First-principles data

the gas-phase abstraction Rh(acac)3 + H → Rh(CH3C(O)CHC(CH2)O)(acac)2 + H2, acac: acetylacetonate by ωB97X-D3(BJ) → entropy change of the reaction at 298 K and 1 bar 27.7 J/(mol K), ΔZPE_rxn -8.5 kJ mol⁻¹
gas-phase oxidative addition Ir(MeCp) + CH3OH → IrH(CH3O)(MeCp) by ωB97X-D3(BJ) → entropy change of the reaction at 298 K and 1 bar -178.9 J/(mol K), ΔZPE_rxn 1.9 kJ mol⁻¹